With HISS, we obtain for an O vacancy with added NH near the interface of amorphous HfO2 on amorphous In2O3 (5.4 Å into the amorphous HfO2 from interface 1) (remark: one site in one model; shallow levels aren't counted; the passivant doesn't stay bonded at the defect; the defect moves or rebonds away from this site; a nearby site is lower; a lower state of another sort isn't counted; includes a wider rearrangement of the stack; a more oxidized form may be more stable; its depth differs with its charge) a stable charge with the Fermi level at the VBM of amorphous In2O3 of 6 e.